With HSE06, we obtain for a (11-20)-oriented surface of MoAs (molybdenum monoarsenide) (P-6m2) (10.0 Å film) a density of states within about 0.2 eV of the Fermi level of 0.612 states/eV per atom.
Calculations on a neutral vacancy on the magnesium sublattice (site 1 of 2) in Mg2HgZn2S5 (Cm) (30-atom cell) with r2SCAN (remark: doubtful: the moment doesn't fit the electron count, so bands are partly filled on this k-mesh) yield a net spin moment of the cell of 1.101 μB and a largest spin moment on one atom of 0.233 μB.
Calculations on Ti2MnFe (P4/mmm) with SevenNet-0 (machine-learned potential) yield a lowest optical phonon at the zone centre (negative if imaginary) of 137.0 cm⁻¹.
With PBEsol, we obtain for Ca2RuAlO6 (Fm-3m) (remark: not the ground state; doubtful) a shear modulus (Hill average) of 100.8 GPa, a Young's modulus (Hill average) of 255.1 GPa, an elastic constant C11 of 329.6 GPa, an elastic constant C12 of 107.4 GPa, an elastic constant C44 of 94.45 GPa and a highest zone-centre vibration of the computed cell of 866.1 cm⁻¹.
Calculations on zinc incorporated on the manganese sublattice in Cs2MnF5 (P4/mmm) (1 in 4) with PBEsol (remark: not the ground state; doubtful: two programs disagree under PBEsol) yield a substitution energy of 0.51 eV.
With r2SCAN+rVV10, we obtain for a neutral vacancy on the hafnium sublattice in HfBr2I2 (P2/c) (30-atom cell, from the pure elements) (remark: doubtful: it includes the strain energy of another functional's geometry) a formation energy of 8.23 eV.
Calculations on BiRhO3 (Pnma) with r2SCAN yield a volume of 12.2 Å³/atom.
With PBEsol, we obtain for a (110)-oriented Au4Ag4Sn surface (I4/mmm) (12.6 Å film) (remark: doubtful) a density of states within about 0.2 eV of the Fermi level of 0.264 states/eV per atom.
Calculations on a neutral vacancy on the silver sublattice (site 2 of 3) in Ag5F6 (C2/m) (33-atom cell, Ag-rich) with HSE06 (remark: doubtful: it includes the strain energy of another functional's geometry) yield a formation energy of 0.79 eV.
Calculations on a neutral As vacancy in InGa2N2As (Imm2) (30-atom cell) with r2SCAN+SOC yield a density of states within about 0.4 eV of the Fermi level of 0.116 states/eV per atom.
Calculations on lead incorporated on the indium sublattice in UNi4In (F-43m) (1 in 4) with PBEsol (remark: doubtful) yield a density of states within about 0.4 eV of the Fermi level of 1.667 states/eV per atom, a net spin moment of the cell of 2.17 μB and a largest spin moment on one atom of 0.629 μB.
Calculations on Cs4IrRhBr10 (I4/mmm) with BEEF-vdW yield a density of states within about 0.4 eV of the Fermi level of 0.755 states/eV per atom, a spin polarisation near the Fermi level of -19.20 % and a largest spin moment on one atom of 0.400 μB.
Calculations on a (001)-oriented Al12Si surface (Im-3) (3.8 Å film) with r2SCAN+D3(BJ) (remark: doubtful) yield a density of states within about 0.2 eV of the Fermi level of 0.593 states/eV per atom.
Calculations on TiVAs (P4/nmm) with SOGGA yield a density of states within about 0.2 eV of the Fermi level of 0.825 states/eV per atom.
With PBEsol, we obtain for BaCu2Al (P63/mmc) (remark: without LO-TO splitting) a highest zone-center phonon frequency of 322 cm-1.
Calculations on a (100)-oriented U2Pt2In surface (P4/mbm) (7.7 Å film) with HSE06 (remark: not the ground state) yield a net magnetic moment of 1.07 μB/atom.